Q: What does PBEsol ΔSCF on r²SCAN+rVV10 geometries give for an F atom (in C4F5; bonded to C; one of 5 alike) of reacted hexafluorobutadiene (split into C4F5 (on Co and Si) and F (on Si)) on clean Si-Co-Si trilayer-terminated CoSi2(111) (surface coverage 0.91 nm⁻²) (remark: its lab check passed, but had no case like this; other products may be lower)?
A: The F 1s core-level binding energy (CLBE, Fermi-level reference, aligned to one measured peak) is 685.40 eV.

Task: estimate the PBE0-D3(BJ)/SMD//B3LYP-D4 with no outer waters and a literature proton hydration energy result for the aqueous protolytic equilibrium [Pb(C3H4N2)(H2O)3]²⁺ ⇄ [Pb(C3H4N2)(OH)(H2O)2]⁺ + H⁺ (ligand, in any protonation state: imidazole) (remark: the same calculation in ωB97M-V/SMD missed its lab check; the method's mean absolute error on like measurements is 4.1 log units).
Answer: ionisation constant pKa at 25 °C 8.5

Q: What does transition-state theory on r²SCAN+rVV10 give for the reaction Cl* + SiMe3(NMe2) → NMe2* + SiMe3Cl (SiMe3(NMe2) = (dimethylamino)trimethylsilane) on Cl/Si(100)-(2×1) at one Cl per dimer atom (1.18 nm² periodic slab, gas held at 10 Pa) (remark: this method missed its lab check on sticking probabilities; a higher saddle may lie on the way)?
A: The Arrhenius Ea of the reaction from the adsorbed state at 250 °C is 1.91 eV, the log10 of the prefactor of the reaction from the adsorbed state in s⁻¹ at 250 °C is 8.8, the log10(k/s⁻¹) from the adsorbed state at 250 °C is -9.6, the log10(k_rev/s⁻¹) at 250 °C is -9.9 and the log10 γ (γ = reaction probability per collision) at 250 °C is -23.0.

Q: What does LAK on r²SCAN geometries give for a Zn atom (bonded to 4 O at 1.92 to 2.08 Å) in amorphous mixed oxide of indium, gallium and zinc in the atomic proportions 1:3:2 (quenched, defect-free, sample ID 3) (remark: such values missed their lab check; a learned potential made the glass)?
A: The ⁶⁷Zn quadrupolar coupling constant C_Q is 17.6 MHz.

Q: What does RPBE//r²SCAN+rVV10 give for the reaction H2 → H* + H* (dissociative adsorption) on Cu(111) clean surface (surface cell area 0.88 nm²) (remark: r2SCAN+rVV10 missed its lab check on barriers)?
A: The ΔE‡ (from the adsorbed state) is 0.76 eV, the ΔETS with reactants at infinite separation as reference is 0.79 eV, the reverse barrier is 0.59 eV and the overall energy barrier (largest rise from any state to a later one) is 0.79 eV.

Task: estimate the ωB97M-V//ωB97X-D3(BJ) result for the gas-phase dissociation Co(MeCp)2⁺ → Co(MeCp) + MeCp⁺ (remark: not checked against measurements; the double hybrid and the other functionals disagree; a ground state's spin is unsure).
Answer: dissociation energy D_0 6.26 eV

Q: What does PBE0-D3(BJ)//ωB97X-D3(BJ) give for the gas-phase dissociation MoO2EtCl → Mo(O)EtCl + O (remark: not checked against measurements; a ground state's spin is unsure)?
A: The BDE at 0 K is 6.35 eV.

Task: estimate the harmonic transition-state theory on optB88-vdW//rev-vdW-DF2 result for the reaction Ru(cymene)(chd)* → Ru(cyclo[CH2CHCHCHCHCH])(cymene)* + H* on Ru(0001) precovered with 3.8 NH per nm² (1.59 nm² cell, chd: 1,3-cyclohexadiene, cymene: p-cymene) (remark: the same calculation in rev-vdW-DF2 missed its lab check on clean surfaces' barriers; any barrier to entering the layer is left out; may be too fast, as any rise to the separated fragments isn't counted).
Answer: log10(reaction probability per collision from the gas) at 300 °C, site blocking by the layer ignored -2.5

Q: What does r²SCAN+rVV10 give for the reaction O-Si(SiCl3)Cl2* + H2O → O-Si(SiCl3)Cl(OH)* + HCl (co-reactant's ligand exchange; following O-H* + Si2Cl6 → O-Si(SiCl3)Cl2* + HCl; the grafted Si is bonded to one O of the surface; SiCl3 = trichlorosilyl) on amorphous InGaZnO4 with a surface OH concentration of 6.9 per nm² (surface cell area 1.16 nm²) (remark: one patch of a glass that a learned potential made)?
A: The zero-point correction to the activation barrier (from an intermediate) is -0.04 eV, the zero-point energy correction to the transition-state energy relative to the separated reactants is 0.08 eV, the zero-point energy correction to the adsorption energy before reaction is 0.12 eV and the ZPE correction to the reaction energy, separated reactants → separated products is -0.05 eV.

Q: What does PBE0-D3(BJ) give for the gas-phase reaction Cr(nacnac)3 → Cr(nacnac)2 + nacnac (nacnac: N,N'-dimethyl-2,4-pentanediiminato) (remark: not checked against measurements)?
A: The ΔH_diss(298 K) of the bond is 281.4 kJ/mol and the ΔrS(298 K, 1 bar) is 257 J/(mol K).

Task: estimate the rev-vdW-DF2 result for CH3N(CH2)CH3 adsorbed on the (110) facet of Al3Ta with Al as the terminating layer.
Answer: shortest C–Al bond length between adsorbate and surface 2.06 Å, shortest N–Al bond length between adsorbate and surface 2.07 Å and longest C–N bond in the adsorbed species 1.51 Å

Q: What does r²SCAN+rVV10 give for wurtzite Ga0.75Sc0.25N with Al on 16.7% of the cation sites (stress-free, one quasi-random Ga28Sc12Al8N48 cell) (remark: not checked against measurements)?
A: The static dielectric constant in the c-plane, strain-clamped is 10.08 and the static k value along c at fixed strain is 12.39.

Q: What does DFT-r2SCAN give for the N dopant at the O site of amorphous In-Ga-O with cation ratio In:Ga = 1:1 (where the host O had bonds of 1.83 Å to Ga and 2.11 and 2.16 Å to In, Fermi level at the bottom of the conduction band, with respect to 1/2 N2 and 1/2 O2) (remark: a learned potential made the glass; not checked against measurements, and a related check on crystals missed; one site in one model)?
A: The E_form, charge state +1 is 5.37 eV and the E_form, charge state -1 is 4.06 eV.

Task: estimate the rev-vdW-DF2 with HSE06 band edges result for the point defect F(O) in alpha-tellurium dioxide (P41212) (μi = μi(pure element) for every species) (remark: not checked against measurements).
Answer: defect formation energy at mid-gap -0.91 eV and most stable charge state with the Fermi level at midgap 1 e

Q: What does ωB97M-V//PBE0-D3(BJ) give for the gas-phase reaction Se(NEtMe)2 → Se(NHMe)(NEtMe) + C2H4 (remark: not checked against measurements)?
A: The ΔH^‡(298 K), single step is 273.2 kJ/mol, the one-step free-energy barrier, ΔG‡, at T = 298 K and p = 1 bar is 275 kJ/mol, the one-step free-energy barrier, ΔG‡, at T = 500 K and p = 1 bar is 275 kJ/mol and the one-step free-energy barrier, ΔG‡, at T = 700 K and p = 1 bar is 275 kJ/mol.

Q: What does ωB97X-D3(BJ) give for gaseous SnMeBr (name: bromo(methyl)tin)?
A: The ZPE correction is 0.977 eV, the lowest harmonic frequency is 85 1/cm and the highest harmonic frequency is 3155 1/cm.